With transition-state theory on r2SCAN+rVV10, we obtain for one H2O molecule in vitreous Na$_{2}$Si$_{2}$O$_{5}$ (remark: not checked against measurements; a learned potential made the glass; may hold only below about 10^-8 Pa; for the intact gas, which may also react with the glass; uncertain by an order of magnitude or more; a real film may be far more permeable; in some cells one of the path's saddles is unconfirmed, so the barrier may be too low, or a lower path may be missing) a common logarithm of the infinite-dilution permeability in mol m⁻¹ s⁻¹ Pa⁻¹ at T = 25 °C (median of 5 supercells) of -19.3.
Calculations on one Ne atom in vitreous GeSe$_{2}$ (at one cell's bottleneck, centred 2.62 Å from the nearest atom of the undisturbed glass, closest contact Ne to Se 2.84 Å) with transition-state theory on r2SCAN+rVV10 (remark: not checked against measurements; a learned potential made the glass; uncertain by an order of magnitude or more; a real film may be far more permeable) yield a log10 of that cell's dilute-gas permeability in mol/(m s Pa) at 25 °C of -19.3, a log10 of that cell's dilute-gas permeability in mol/(m s Pa) at 200 °C of -17.2 and a log10 of that cell's dilute-gas permeability in mol/(m s Pa) at 400 °C of -16.1.
Calculations on one He atom in vitreous CaMgSi$_{2}$O$_{6}$ with transition-state theory on r2SCAN on r2SCAN+rVV10 geometries (remark: not checked against measurements; a learned potential made the glass; uncertain by an order of magnitude or more; a real film may be far more permeable; in some cells what the saddle joins is unconfirmed, or the barrier is only a lower bound for its path) yield a common logarithm of the infinite-dilution permeability in mol m⁻¹ s⁻¹ Pa⁻¹ at T = 25 °C (median of 5 supercells) of -29.2, a common logarithm of the infinite-dilution permeability in mol m⁻¹ s⁻¹ Pa⁻¹ at T = 200 °C (median of 5 supercells) of -23.2, a common logarithm of the infinite-dilution permeability in mol m⁻¹ s⁻¹ Pa⁻¹ at T = 400 °C (median of 5 supercells) of -20.2 and a common logarithm of the infinite-dilution permeability in mol m⁻¹ s⁻¹ Pa⁻¹ at T = 900 °C (median of 5 supercells) of -17.3.
With transition-state theory on r2SCAN+rVV10, we obtain for one triplet O2 molecule in vitreous Hf$_{2}$Si$_{2}$O$_{5}$N$_{2}$ (at one cell's bottleneck, centred 1.23 Å from the nearest atom of the undisturbed glass, closest contact O to Hf 2.16 Å) (remark: not checked against measurements; a learned potential made the glass; bonds of the glass change; the search can miss sites where the gas takes an electron or reacts; for the intact gas, which may also react with the glass; what the saddle joins is unconfirmed; the gas is partly an ion, which semilocal DFT favours; some of the gas's spin passes to the glass; the top is approximate, as no saddle converged; uncertain by an order of magnitude or more; a real film may be far more permeable) a log10 of that cell's dilute-gas permeability in mol/(m s Pa) at 25 °C of -55.0, a log10 of that cell's dilute-gas permeability in mol/(m s Pa) at 200 °C of -40.6, a log10 of that cell's dilute-gas permeability in mol/(m s Pa) at 400 °C of -33.3 and a log10 of that cell's dilute-gas permeability in mol/(m s Pa) at 900 °C of -25.7.
Calculations on one H2O molecule in vitreous ZrSiO$_{4}$ with transition-state theory on r2SCAN on r2SCAN+rVV10 geometries (remark: not checked against measurements; a learned potential made the glass; may hold only below about 10^-7 Pa; for the intact gas, which may also react with the glass; uncertain by an order of magnitude or more; a real film may be far more permeable; in some cells one of the path's saddles is unconfirmed, so the barrier may be too low, or a lower path may be missing) yield a common logarithm of the infinite-dilution permeability in mol m⁻¹ s⁻¹ Pa⁻¹ at T = 25 °C (median of 5 supercells) of -29.9.
With transition-state theory on r2SCAN+rVV10, we obtain for one Ne atom in vitreous MgAl$_{2}$O$_{4}$ (at one cell's bottleneck, in a ring of 5 Al and 5 O atoms, centred 1.16 Å from the nearest atom of the undisturbed glass, closest contact Ne to Al 2.15 Å) (remark: not checked against measurements; a learned potential made the glass; bonds of the glass change; uncertain by an order of magnitude or more; a real film may be far more permeable) a log10 of that cell's dilute-gas permeability in mol/(m s Pa) at 25 °C of -63.1, a log10 of that cell's dilute-gas permeability in mol/(m s Pa) at 200 °C of -45.0 and a log10 of that cell's dilute-gas permeability in mol/(m s Pa) at 400 °C of -35.8.
Calculations on one Cl2 molecule in amorphous carbon-doped silicon oxide (SiCOH) with a methyl/Si molar ratio of unity (represented by Si$_{22}$C$_{22}$O$_{33}$H$_{66}$) with transition-state theory on r2SCAN+rVV10 (remark: not checked against measurements; the glass is a bond-switching model; for the intact gas, which may also react with the glass; uncertain by an order of magnitude or more; a real film may be far more permeable; in some cells what the saddle joins is unconfirmed, or the barrier is only a lower bound for its path, or a lower path may be missing, or one of the path's saddles is unconfirmed, so the barrier may be too low, or the top is approximate, as no saddle converged) yield a common logarithm of the infinite-dilution permeability in mol m⁻¹ s⁻¹ Pa⁻¹ at T = 25 °C (median of 5 supercells) of -22.4, a common logarithm of the infinite-dilution permeability in mol m⁻¹ s⁻¹ Pa⁻¹ at T = 200 °C (median of 5 supercells) of -19.8 and a common logarithm of the infinite-dilution permeability in mol m⁻¹ s⁻¹ Pa⁻¹ at T = 400 °C (median of 5 supercells) of -18.5.
Calculations on one He atom in vitreous SnO$_{2}$ (at one cell's bottleneck, in a ring of 4 Sn and 4 O atoms, centred 1.56 Å from the nearest atom of the undisturbed glass, closest contacts He to O 1.96 Å and He to O 2.04 Å) with transition-state theory on r2SCAN+rVV10 (remark: not checked against measurements; a learned potential made the glass; uncertain by an order of magnitude or more; a real film may be far more permeable) yield a log10 of that cell's dilute-gas permeability in mol/(m s Pa) at 25 °C of -44.3, a log10 of that cell's dilute-gas permeability in mol/(m s Pa) at 200 °C of -32.9 and a log10 of that cell's dilute-gas permeability in mol/(m s Pa) at 400 °C of -27.1.
With transition-state theory on r2SCAN+rVV10, we obtain for one H2O molecule in amorphous Y2Si2O7 (at one cell's bottleneck, centred 1.05 Å from the nearest atom of the undisturbed glass, closest contact H to O 1.55 Å) (remark: not checked against measurements; a learned potential made the glass; bonds of the glass change; for the intact gas, which may also react with the glass; what the saddle joins is unconfirmed; the barrier is only a lower bound for its path; a lower path may be missing; uncertain by an order of magnitude or more; a real film may be far more permeable) a log10 of that cell's dilute-gas permeability in mol/(m s Pa) at 200 °C of -30.1, a log10 of that cell's dilute-gas permeability in mol/(m s Pa) at 400 °C of -26.0 and a log10 of that cell's dilute-gas permeability in mol/(m s Pa) at 900 °C of -21.8.
With transition-state theory on r2SCAN on r2SCAN+rVV10 geometries, we obtain for one Kr atom in vitreous MgSiO$_{3}$ (remark: not checked against measurements; a learned potential made the glass; uncertain by an order of magnitude or more; a real film may be far more permeable; in some cells a lower path may be missing, or counted from a lower form of the glass, or one of the path's saddles is unconfirmed, so the barrier may be too low) a common logarithm of the infinite-dilution permeability in mol m⁻¹ s⁻¹ Pa⁻¹ at T = 25 °C (median of 5 supercells) of -91.2, a common logarithm of the infinite-dilution permeability in mol m⁻¹ s⁻¹ Pa⁻¹ at T = 200 °C (median of 5 supercells) of -62.9, a common logarithm of the infinite-dilution permeability in mol m⁻¹ s⁻¹ Pa⁻¹ at T = 400 °C (median of 5 supercells) of -48.5 and a common logarithm of the infinite-dilution permeability in mol m⁻¹ s⁻¹ Pa⁻¹ at T = 900 °C (median of 5 supercells) of -34.0.
With transition-state theory on r2SCAN+rVV10, we obtain for one Xe atom in a-SiBCN containing 8 at.% H (Si$_{28}$B$_{24}$N$_{54}$C$_{8}$H$_{10}$ cell) (at one cell's bottleneck, in a ring of 8 Si, 3 B and 11 N atoms, centred 1.71 Å from the nearest atom of the undisturbed glass, closest contact Xe to H 2.51 Å) (remark: not checked against measurements; the glass is a bond-switching model; uncertain by an order of magnitude or more; a real film may be far more permeable) a log10 of that cell's dilute-gas permeability in mol/(m s Pa) at 25 °C of -71.2, a log10 of that cell's dilute-gas permeability in mol/(m s Pa) at 200 °C of -50.2 and a log10 of that cell's dilute-gas permeability in mol/(m s Pa) at 400 °C of -39.6.
With transition-state theory on r2SCAN+rVV10, we obtain for one H2O molecule in vitreous GeS$_{2}$ (at one cell's bottleneck, centred 2.97 Å from the nearest atom of the undisturbed glass, closest contact H to S 2.76 Å) (remark: not checked against measurements; a learned potential made the glass; what the saddle joins is unconfirmed; the top is approximate, as no saddle converged; uncertain by an order of magnitude or more; a real film may be far more permeable) a log10 of that cell's dilute-gas permeability in mol/(m s Pa) at 200 °C of -12.2 and a log10 of that cell's dilute-gas permeability in mol/(m s Pa) at 400 °C of -12.4.
With transition-state theory on r2SCAN+rVV10, we obtain for one Kr atom in amorphous Zr2Al2O7 (at one cell's bottleneck, centred 0.89 Å from the nearest atom of the undisturbed glass, closest contact Kr to O 2.59 Å) (remark: not checked against measurements; a learned potential made the glass; bonds of the glass change; the gas only turns or shifts at the saddle; a lower path may be missing; uncertain by an order of magnitude or more; a real film may be far more permeable) a log10 of that cell's dilute-gas permeability in mol/(m s Pa) at 25 °C of -121.1, a log10 of that cell's dilute-gas permeability in mol/(m s Pa) at 200 °C of -81.7 and a log10 of that cell's dilute-gas permeability in mol/(m s Pa) at 400 °C of -61.8.
Calculations on one Kr atom in vitreous InGaZnO$_{4}$ (at one cell's bottleneck, in a ring of 3 In, 3 Zn and 6 O atoms, centred 2.04 Å from the nearest atom of the undisturbed glass, closest contact Kr to O 2.64 Å) with transition-state theory on r2SCAN+rVV10 (remark: not checked against measurements; a learned potential made the glass; bonds of the glass change; a lower path may be missing; uncertain by an order of magnitude or more; a real film may be far more permeable) yield a log10 of that cell's dilute-gas permeability in mol/(m s Pa) at 25 °C of -94.6, a log10 of that cell's dilute-gas permeability in mol/(m s Pa) at 200 °C of -65.0 and a log10 of that cell's dilute-gas permeability in mol/(m s Pa) at 400 °C of -50.0.